First-principles data

formula	case	theory	remark	result
an Al vacancy near the interface of Al2O3 on Al0.25Ga0.75N(0001)	4.1 Å into the Al0.25Ga0.75N from interface 2, the N face, (000-1), of Al0.25Ga0.75N against Al2O3, at a site bonded to 4 N	HSE06	one site in one model; the defect moves or rebonds away from this site; this method missed its lab check	E(+3/0) − EV, with EV of Al₀.₂₅Ga₀.₇₅N 1.00 eV; (+3/0) charge transition level below the CBM of Al₀.₂₅Ga₀.₇₅N 2.71 eV; (+3/0) charge transition level above the a-Al₂O₃ VBM 2.05 eV; (+3/0) charge transition level below the CBM of amorphous Al₂O₃ 3.39 eV
near-interface Ga vacancy, Si₃N₄ on the polar faces of Al₀.₂₅Ga₀.₇₅N	distance into Al₀.₂₅Ga₀.₇₅N from interface 1 of 5.8 Å, interface 1 being the metal-polar (0001) face of Al₀.₂₅Ga₀.₇₅N against Si₃N₄, neighbours 4 N	HISS	one site in one model; a metastable level in HSE06; a broken-symmetry spin state; the same calculation in HSE06 missed its lab check	E(+1/0) − EV, with EV of Al₀.₂₅Ga₀.₇₅N 1.70 eV